First-principles data

[DFT-PBEsol] η-AuSn₄ [Ccce], +3% shear strain between [010] and [001] (remark: doubtful): energy relative to the unstrained cell = 0.349 meV/atom
[PBEsol+DMFT] V₅Ge₃ [P6₃/mcm], +1.5% biaxial strain in the (0001) plane: largest lasting moment of a d shell in the paramagnet = 0.699 μB, largest instantaneous moment of a d shell = 2.061 μB, mass enhancement of the quasiparticles = 1.618
[DFT-PBEsol] Pb₃Hg₂S₃Te₂ [I-4m2], on the lattice of Cd3Hg2S3Te2 (remark: doubtful: the gap is so narrow that the bands may be inverted): hole mass (harmonic mean over directions) = 0.933 m_e
[r2SCAN+D3(BJ)] Hf₄Au₄BiSb₃ [Fmm2]: density = 12.27 g/cm³, mean distance to the nearest neighbour = 2.799 Å, lattice constant a = 6.126 Å, lattice constant b = 8.960 Å, lattice constant c = 20.47 Å, mean distance from the Au site to its 9 nearest neighbours = 2.893 Å